- transition state of the gas-phase protolysis TiCpCl2F + HF → TiCpClF2 + HCl, singlet PES: ωB97X-D3(BJ) absolute frequency of the imaginary mode 418 cm-1, net Hirshfeld charge on the first reactant moiety 0.07 e
- the transition state for diffusion of S into the Si-terminated NbSi2(10-12) surface, 1.0 S atoms/nm², between its most stable site up to 2.15 Å deep and that 2.15 to 4.3 Å deep: rev-vdW-DF2 (remark: the saddle leads to a state with a displaced host atom) perpendicular height of sulfur measured from the outermost atoms of the clean surface -4.14 angstrom, closest sulfur–silicon contact distance 2.25 angstrom, closest sulfur–niobium contact distance 2.50 angstrom, S Bader charge -1.47 e